Crystal  Symmetry  Functional  Remark  Total magnetic moment per atom [μB per atom]
BaSrTa2O4N2  Cmc21  r2SCAN+rVV10  -  0.0
Ac2Ti2O7  Fd-3m  r2SCAN+U  -  0.0
orthorhombic La₃CBi  Pnma  r²SCAN  -  0.0
triclinic Mg₃Si₄O₁₀(O₂)  P1̄  r2SCAN+rVV10  -  0.0
SnIr2TeSe2  P21  r2SCAN+rVV10  -  0.0
cubic RbKNaBiTe₃  P2₁3  r2SCAN+rVV10  -  0.0
tetragonal CuIn₃P₂S₂  P4̄m2  r²SCAN  -  0.0
orthorhombic CaGeSiO₅  P2₁2₁2₁  r²SCAN  -  0.0
tetragonal Ta₅W₁₇GeSb  P4mm  r²SCAN  -  0.0
tetragonal Nb₄VTe₄  I4/m  r²SCAN  -  0.0
orthorhombic BaTi₃SbAs₃  Fmmm  r2SCAN+rVV10  -  0.0
Ca2HfTiO6  Pc  r²SCAN  -  0.0
monoclinic Ti₇TeO₁₆  Cm  PBEsol  -  0.0
Ba2NiNbO6  P63/mmc  r2SCAN+U  -  0.0
rhombohedral YGaSe₂  R3̄m  r2SCAN+D4  -  0.0
LiCo4AlO8  F-43m  HSE06  -  0.0
NaPd2B2  Fddd  r²SCAN  -  0.0
orthorhombic AgCu₃O₄  Pmmm  r²SCAN  the magnetic order is undecided  0.0
CrB-type scandium monosilicide  -  PBEsol  -  0.0
rhombohedral Na₃(CO₃)F  R3̄c  r2SCAN+rVV10  -  0.0
tetragonal YScAl  I4/mmm  r²SCAN  -  0.0
orthorhombic Mg₄AgP₃  Imm2  HSEsol  -  0.0
HgCd2TeSe2  Cmc21  r2SCAN+rVV10  -  0.0
orthorhombic LiGeSi₃As₄  Pbam  r2SCAN+rVV10  -  0.0